Computed values

Q: What does r²SCAN+rVV10 give for the reaction Si-H + HBr → Si-Br + H2 of one molecule with one Si-H bond in hydrogenated a-SiC containing 42 atom % H (Si40C44H60 supercell) (at one 1.49 Å bond picked as typical, with the attacked Si bonded to 2 H and 2 C, and the leaving H to 1 Si, with the molecule beside it, before it reacts) (remark: the glass is a bond-switching model)?
A: The Bader charge on Si at the site of attack is 2.69 e, the Bader charge of the leaving hydrogen is -0.67 e, the atoms-in-molecules (AIM) net charge of the molecule's bromine is -0.17 e and the net atomic charge of the transferred H from Bader analysis is 0.16 e.

Q: What does transition-state theory with Eckart tunneling on ωB97M-V//ωB97X-D3(BJ) (ωB97X-V for some structures) give for the bimolecular gas-phase exchange reaction Ni(CH2CHCH2)2 + SiH3N(CH3)2 → Ni(CH2CHCH2)(N(CH3)2) + SiH3CH2CHCH2 (remark: not checked against measurements; another path may be far faster)?
A: The common logarithm of the limiting high-pressure reaction probability per collision at 100 °C is -24.2, the common logarithm of the limiting high-pressure reaction probability per collision at 200 °C is -20.6, the common logarithm of the limiting high-pressure reaction probability per collision at 300 °C is -18.2 and the common logarithm of the limiting high-pressure reaction probability per collision at 400 °C is -16.5.